{"compound": "SrPdH₄", "space_group": "Immm, #71", "system": "strained +3% in shear between [001] and [100]", "method": "vdW-DF2", "remark": "without LO-TO splitting", "maximum zone-center phonon frequency (no LO-TO splitting) [cm^-1]": 1831}
{"compound": "W", "space_group": "P6/mmm, #191", "method": "HSE", "remark": "without LO-TO splitting", "maximum zone-center phonon frequency (no LO-TO splitting) [cm^-1]": 172}